With rVV10, we obtain for tetragonal tin zinc sulfide (SnZn$_{3}$S$_{4}$) (space group P4/mmm) a near-Fermi-level density of states (DOS, window half-width ≈ 0.2 eV) of 0.164 states/eV per atom.

With DFT-LDA, we obtain for rhombohedral ordered Mg$_{0.4}$Zn$_{0.6}$O (space group R$\bar{3}$m) a hole effective mass (harmonic mean over directions) of 1.216 m0.